Computed values

crystal; case; theory; remark; impurity segregation energy with respect to the substitutional position in bulk Mo (negative = attractive) [eV]
Au impurity at the bcc-Mo Σ13(431)[-111] STGB; solute on the Mo site 2.9 Å away from the interface plane, boundary area of 1.01 nm² per solute atom; r2SCAN meta-GGA; this method missed its lab check; -0.20